{"compound": "YAlO3", "space_group": "R-3c", "system": "-1.2% uniaxial strain along [0001]", "method": "PET-OMat-S (machine-learned potential)", "energy relative to the unstrained cell [meV/atom]": 1.471, "uniaxial stress, positive in tension [GPa]": -3.877}
{"compound": "ordered Na₀.₅Li₀.₅WO₂", "space_group": "C2/m, #12", "method": "PET-OMat-S (machine-learned potential)", "remark": "without LO-TO splitting", "top optical phonon [cm-1]": 586}
{"compound": "full-Heusler TaFe₂Al", "method": "DFT (r2SCAN)", "volume [Å³/atom]": 12.6}
{"compound": "matlockite (PbFCl)", "method": "DFT (PBE)", "remark": "doubtful", "hole mass (harmonic mean over directions) [m_e]": 1.515}
{"compound": "ordered CaZr₀.₅Ti₀.₅O₃", "space_group": "I4/m, #87", "method": "PBE+U", "remark": "doubtful", "hole mass (harmonic mean over directions) [m_e]": 0.784}
{"compound": "CuAu-ordered GaSb₀.₅As₀.₅", "space_group": "P4̄m2, #115", "method": "DFT (PBEsol)", "remark": "doubtful", "volume [Å³/atom]": 25.6}
{"compound": "YIn₃O₆", "space_group": "R3, #146", "method": "r2SCAN+rVV10", "remark": "doubtful", "hole mass (harmonic mean over directions) [m_e]": 3.126}
{"compound": "MoS₂", "system": "ultrathin sheet", "method": "revPBE", "ionization energy [eV]": 5.74}
{"compound": "NbCoB", "space_group": "P6̄2m, #189", "method": "PET-OMat-S (machine-learned potential)", "lowest optical phonon at the zone centre (negative if imaginary) [cm⁻¹]": 168.3}
{"compound": "ordered In₀.₇₅Ga₀.₂₅Sb₀.₅As₀.₅", "space_group": "R3m, #160", "method": "SevenNet-l3i5 (machine-learned potential)", "lowest optical phonon at the zone centre (negative if imaginary) [cm⁻¹]": 17.28}
{"compound": "GaInAsSb", "space_group": "Pmm2", "method": "PBE+D3", "volume [Å³/atom]": 29.1}
{"compound": "BaMgGe", "space_group": "F-43m", "method": "GW (G0W0 from PBE)", "computed smallest direct gap [eV]": 0.930}